DFT results

Sr4MgZnSbAs3 (space group Cm)
functional: M06-SX
remark: doubtful: it includes the strain energy of another functional's geometry
ΔE_mix vs. Cm Sr4MgZnSb4 and Cm Sr4MgZnAs4: 11.53 meV/atom